1. Mg3As2 (Ia-3), C on As's site, site 8a at 0 0 0: HSE (remark: further charges may be stable) acceptor ionization energy (0/1−) 0.13 eV, (0/1−) level's depth below the conduction band minimum 1.92 eV
2. beta-GeS$_2$, Ge vacancy (V$_{\mathrm{Ge}}$), 4e position (0.34, 0.5, 0.7), grown under conditions most conducive to this defect: r2SCAN+rVV10 with HSE06 band edges (remark: further charges may be stable) defect formation energy ΔH$_D$,q (q = -4, E$_F$ = E$_V$) 13.85 eV
3. cubic BN (F-43m, no. 216), pair made of Si on the B site and Si on the B site (Si$_{\mathrm{B}}$–Si$_{\mathrm{B}}$): PBE0 pairing energy (Si$_{\mathrm{B}}^{1+}$ + Si$_{\mathrm{B}}^{1+}$ → (Si$_{\mathrm{B}}$-Si$_{\mathrm{B}}$)$^{2+}$, energy released on pairing) -0.87 eV, pairing energy (Si$_{\mathrm{B}}^{0}$ + Si$_{\mathrm{B}}^{1+}$ → (Si$_{\mathrm{B}}$-Si$_{\mathrm{B}}$)$^{1+}$, energy released on pairing) 0.91 eV, pairing energy (Si$_{\mathrm{B}}^{1-}$ + Si$_{\mathrm{B}}^{1+}$ → (Si$_{\mathrm{B}}$-Si$_{\mathrm{B}}$)$^{0}$, energy released on pairing) 2.18 eV
4. beta-SiB$_3$, C on the Si site (C$_{\mathrm{Si}}$), 8i Wyckoff site with reduced coordinates (0.23, 0.25, 0.56): r2SCAN with HSE06 band edges acceptor ionization energy (0/1−) 1.70 eV, (0/1−) level's depth below the conduction band minimum 0.48 eV